{"formula": "trigonal LiNaS4Ta2", "sg": "No. 164", "xc": "LDA+SOC", "mean electron mass [m_e]": 0.49}
{"formula": "monoclinic Ag2In2Se3Te", "sg": "No. 5", "xc": "AK13", "mean electron mass [m_e]": 0.16}
{"formula": "monoclinic AsClI2Mg2Zn", "sg": "No. 6", "xc": "r²SCAN", "mean electron mass [m_e]": 0.27}
{"formula": "tetragonal AgAl2LiTe4", "sg": "No. 82", "xc": "LDA", "mean electron mass [m_e]": 0.17}
{"formula": "PtO2F2", "sg": "P-1", "xc": "LDA+U", "mean electron mass [m_e]": 1.82}
{"formula": "orthorhombic AsBiSr3", "sg": "No. 59", "xc": "PBEsol", "mean electron mass [m_e]": 0.11}
{"formula": "tetragonal AsGa4NPSb", "sg": "No. 82", "xc": "r²SCAN", "mean electron mass [m_e]": 0.05}
{"formula": "Ta2Nb2Co4Si3Ge", "sg": "I-42m", "xc": "mBJ", "mean electron mass [m_e]": 0.23}
{"formula": "monoclinic Br6F3La2Y", "sg": "No. 12", "xc": "rVV10", "mean electron mass [m_e]": 0.99}
{"formula": "Ba2YLuO5", "sg": "P1", "xc": "r²SCAN+D3(BJ)-ATM", "mean electron mass [m_e]": 0.55}
{"formula": "Sn2BiNbO6", "sg": "R3", "xc": "r²SCAN", "mean electron mass [m_e]": 1.23}
{"formula": "monoclinic H3LiS2", "sg": "No. 12", "xc": "r²SCAN-L", "mean electron mass [m_e]": 0.54}
{"formula": "AgAlGeS4", "sg": "I-4", "xc": "PBEsol", "mean electron mass [m_e]": 0.28}
{"formula": "trigonal CdHgMgTe3", "sg": "No. 156", "xc": "GLLB-SC", "mean electron mass [m_e]": 0.07}
{"formula": "rhombohedral HgMg2O5Zn2", "sg": "No. 160", "xc": "HSE06", "mean electron mass [m_e]": 0.33}
{"formula": "tetragonal AlNaSe4Sn", "sg": "No. 82", "xc": "LDA", "mean electron mass [m_e]": 0.26}
{"formula": "Mg2YBiO6", "sg": "R3", "xc": "vdW-DF3-opt2", "mean electron mass [m_e]": 0.47}
{"formula": "Ba2ScAlO5", "sg": "Imma", "xc": "r²SCAN", "mean electron mass [m_e]": 0.62}
{"formula": "monoclinic Ge3Se2Sn3Te4", "sg": "No. 8", "xc": "rVV10", "remark": "doubtful: the cell's symmetry or starting geometry may have kept it from a lower structure", "mean electron mass [m_e]": 0.19}
{"formula": "CsBiSeS", "sg": "Cm", "xc": "PBEsol", "mean electron mass [m_e]": 0.19}
{"formula": "orthorhombic GeHfO4", "sg": "No. 65", "xc": "PBEsol", "mean electron mass [m_e]": 0.34}
{"formula": "CaPbGa2O5", "sg": "Cm", "xc": "PBEsol", "mean electron mass [m_e]": 0.35}
{"formula": "trigonal HfLuO6Sb", "sg": "No. 149", "xc": "PBEsol", "mean electron mass [m_e]": 0.41}
{"formula": "tetragonal BaCu2S4Si", "sg": "No. 121", "xc": "mTASK", "mean electron mass [m_e]": 0.32}
{"formula": "monoclinic BiS4Tl2Y", "sg": "No. 10", "xc": "r²SCAN", "mean electron mass [m_e]": 0.25}
{"formula": "Sr4HfPbO8", "sg": "P2/m", "xc": "LDA", "mean electron mass [m_e]": 0.49}
{"formula": "monoclinic O6Ta2Zn", "sg": "No. 5", "xc": "PBEsol", "remark": "doubtful", "mean electron mass [m_e]": 1.04}
{"formula": "monoclinic K2Li2O4Pb", "sg": "No. 12", "xc": "PBEsol", "mean electron mass [m_e]": 0.44}
{"formula": "triclinic Bi2In2OS5", "sg": "No. 1", "xc": "r²SCAN", "mean electron mass [m_e]": 0.58}
{"formula": "Cd2HgZnS4", "sg": "Cm", "xc": "r²SCAN", "mean electron mass [m_e]": 0.13}
{"formula": "tetragonal AgBO2", "sg": "No. 122", "xc": "PBEsol", "mean electron mass [m_e]": 0.49}
{"formula": "orthorhombic FH2K2Na", "sg": "No. 63", "xc": "vdW-DF-cx", "mean electron mass [m_e]": 0.92}